DFT results

Mg₂MnHfO₆ (R3), 600 K
functional: r2SCAN+U
a-axis κph within one 100 nm crystallite: 3.2 W/m·K
phonon thermal conductivity in the b direction inside one 100 nm grain: 3.2 W/m·K
κL along c in a single 100 nm grain: 3.1 W/m·K

BaTb₂O₄ (Pnma), 600 K
functional: r²SCAN
a-axis κph within one 100 nm crystallite: 1.7 W/m·K
phonon thermal conductivity in the b direction inside one 100 nm grain: 3.5 W/m·K
κL along c in a single 100 nm grain: 1.6 W/m·K

ZnNi₄O₅ (Immm), 600 K
functional: r2SCAN+U
a-axis κph within one 100 nm crystallite: 6.5 W/m·K
phonon thermal conductivity in the b direction inside one 100 nm grain: 5.9 W/m·K
κL along c in a single 100 nm grain: 5.1 W/m·K

CoGeF₆ (R-3), 300 K
functional: r2SCAN+U
a-axis κph within one 100 nm crystallite: 4.4 W/m·K
phonon thermal conductivity in the b direction inside one 100 nm grain: 4.4 W/m·K
κL along c in a single 100 nm grain: 5.7 W/m·K

Y₃CrO₆ (R-3), 300 K
functional: r2SCAN+U
a-axis κph within one 100 nm crystallite: 7.1 W/m·K
phonon thermal conductivity in the b direction inside one 100 nm grain: 7.1 W/m·K
κL along c in a single 100 nm grain: 5.6 W/m·K

Al₂BiP (I-42d), 600 K
functional: r2SCAN+rVV10
a-axis κph within one 100 nm crystallite: 3.4 W/m·K
phonon thermal conductivity in the b direction inside one 100 nm grain: 3.4 W/m·K
κL along c in a single 100 nm grain: 3.1 W/m·K

BiSiTe₃ (P-31m), 300 K
functional: r2SCAN+rVV10
a-axis κph within one 100 nm crystallite: 1.9 W/m·K
phonon thermal conductivity in the b direction inside one 100 nm grain: 1.9 W/m·K
κL along c in a single 100 nm grain: 0.53 W/m·K

Mn₃TiS₆ (R3), 600 K
functional: r²SCAN
remark: metallic, and in good metals electrons carry most of the heat; the lattice part leaves out scattering by electrons, so may be too high
a-axis κph within one 100 nm crystallite: 1.4 W/m·K
phonon thermal conductivity in the b direction inside one 100 nm grain: 1.4 W/m·K
κL along c in a single 100 nm grain: 1.7 W/m·K